First-principles data

| Crystal | Case | Method | Remark | Total electron-impact ionization cross section at 15 eV [Å²] | Total electron-impact ionization cross section at 20 eV [Å²] | Total electron-impact ionization cross section at 30 eV [Å²] | Total electron-impact ionization cross section at 50 eV [Å²] | Total electron-impact ionization cross section at 70 eV [Å²] | Total electron-impact ionization cross section at 100 eV [Å²] |
|---|---|---|---|---|---|---|---|---|---|
| gaseous TiHF3 | name: trifluorohydridotitanium | binary-encounter-Bethe (BEB) theory on G0W0 levels//ωB97X-D3(BJ) | not checked against measurements | 0.186 | 1.32 | 3.49 | 5.68 | 6.63 | 7.07 |